Calculated properties

When CrRh5 in Cmmm is calculated with r²SCAN+rVV10, the calculated VBM–CBM gap is 0.00 eV.